DFT results

Formula; Symmetry; System; Functional; Remark; E_form [eV]
ordered Sn0.25Ge0.75S0.5Se0.5; Cm; neutral lithium at an interstitial site, supercell size: 32 atoms, reference: pure elements; MACE-MPA-0 (machine-learned potential); doubtful: it includes the strain energy of another functional's geometry; -0.88